Calculated properties

Zn4SnSiO8 (space group F-43m); DFT-PBE; VRH Poisson's ratio: 0.383; longitudinal acoustic velocity (polycrystalline average): 6.049 km s⁻¹; polycrystalline transverse sound velocity: 2.630 km s⁻¹; ΘD (elastic): 396.5 K
K2AgF4 (space group Cmmm); rev-vdW-DF2 (remark: doubtful); density of states within about 0.4 eV of the Fermi energy: 0.443 states/eV per atom
CaF2 (space group Pnma), uniaxially strained by -1% along [010]; DFT-r2SCAN; effective mass of electrons: 0.76 m0
NbNi3 (space group Pm-3m); SCAN; net magnetization: 0.24 μ_B/atom